Calculated properties

According to HSE06, Fe at an interstitial site in monoclinic hafnium oxide (remark: a lower state may be missing; less sure for a partly filled d or f shell; the host's gap may be too narrow; this method missed its lab check) has a transition level above valence band (+3/+2) of 1.73 eV, a transition level below conduction band (+3/+2) of 3.95 eV, a transition level above valence band (+2/+1) of 3.45 eV, a transition level below conduction band (+2/+1) of 2.23 eV, a transition level above valence band (+1/0) of 4.72 eV and a transition level below conduction band (+1/0) of 0.96 eV.
According to r2SCAN, interstitial Mg in low-density vitreous SiO2 (mean over cells' lowest sites) (remark: not checked against measurements; the glass is a bond-switching model) has a transition level above valence band (+2/0) of 3.28 eV.
According to G₀W₀@r²SCAN + r²SCAN relaxation energies, Hf-site Sb in ordered Hf0.5Zr0.5O2 in P-1 (an ordered alloy) (remark: the host's gap may be too narrow; not converged with the cell's size; not checked against measurements) has a transition level above valence band (+1/-1) of 3.20 eV.
At the r²SCAN+rVV10+SOC level, the H-adatom–Mo-vacancy complex in a free-standing 2H-MoTe2 monolayer (remark: its spin or shape changed in this method; such values missed their lab check) shows a transition level above valence band (+2/+1) of -0.63 eV, a transition level below conduction band (+2/+1) of 1.66 eV and a transition level relative to the vacuum level (+2/+1) of -5.57 eV.
At the HSE06 + a hydrogenic model with r²SCAN's band mass level, Ga-site Si in wurtzite gallium nitride in P6_3mc (remark: the host's gap may be too narrow; this method missed its lab check) shows a transition level above valence band (+1/0) of 3.19 eV and a transition level below conduction band (+1/0) of 0.03 eV. When GaN (P63mc) is measured, the defect level below the conduction band is 28.8 meV (for Si, donor, photoluminescence excitation) and the defect level below the conduction band is 28 meV, or 0.028 eV (for Si, donor, ion-implanted).
According to DD-RSH-CAM, B-site Cu in c-boron nitride (remark: less sure for a partly filled d or f shell; this method missed its lab check) has a transition level above valence band (+1/0) of 0.97 eV, a transition level below conduction band (+1/0) of 5.57 eV, a transition level above valence band (0/-1) of 1.96 eV, a transition level below conduction band (0/-1) of 4.58 eV, a transition level above valence band (-1/-2) of 4.82 eV and a transition level below conduction band (-1/-2) of 1.72 eV.
According to r²SCAN with HSE06 band edges, B at an interstitial site in 3C-silicon carbide in F-43m (remark: a lower state may be missing) has a transition level above valence band (+2/+1) of 1.69 eV and a transition level below conduction band (+2/+1) of 0.53 eV.
According to HSE06, Bi_Mo in free-standing monolayer 2H-MoS2 (remark: such values missed their lab check) has a transition level above valence band (-1/-2) of 2.47 eV, a transition level below conduction band (-1/-2) of -0.25 eV and a transition level relative to the vacuum level (-1/-2) of -3.91 eV.